With RPBE//rev-vdW-DF2, we obtain for Ir(MeCp)(chd) adsorbed on Ir(111) precovered with 5.6 NH per nm² (1.61 nm² cell, chd: 1,3-cyclohexadiene) (remark: the same calculation in rev-vdW-DF2 missed its lab check on clean surfaces; the layer has a lower arrangement that the search missed; the search may have missed a lower arrangement of the layer; it binds differently on the clean surface) a change in adsorption energy from the clean surface (positive if weaker) of -0.20 eV.
With harmonic transition-state theory on rev-vdW-DF2, we obtain for the reaction CH2C(CH)N* → CHC(CH)N* + H* on Si-terminated CoSi2(111) (remark: this method missed its lab check on barriers) a log10 of the forward rate constant in s⁻¹ (200 °C) of 3.7, a log10 of the forward rate constant in s⁻¹ (300 °C) of 5.4, a log10 of the forward rate constant in s⁻¹ (400 °C) of 6.6 and a log10 of the backward rate constant in s⁻¹ (300 °C, per site at unit coverages) of 9.0.